Simulation summary

Ta2TiO6 (P42/mnm, tetragonal) by r²SCAN => formation enthalpy -3.0 eV per atom